Calculated properties

hybrid DFT (HSE06) run on quartz-type germania, F atom occupying an O lattice site adjacent to an Al atom occupying a Ge lattice site, charge -1, spin 1/2, about C1 symmetry, nucleus: Ge with 3 O at 1.79 Å, with the most spin (remark: this charge is never the stable one) finished: nuclear quadrupole coupling constant C_Q of ⁷³Ge = 15.5 MHz, η_Q = 0.62, Voronoi atomic spin population ρ = 0.480 electrons, net s-electron spin within the atom's projector augmented-wave sphere = 0.238 electrons, site-projected net spin of p character (PAW sphere) = 0.141 electrons, atomic d spin population ρ_d (PAW sphere) = 0.004 electrons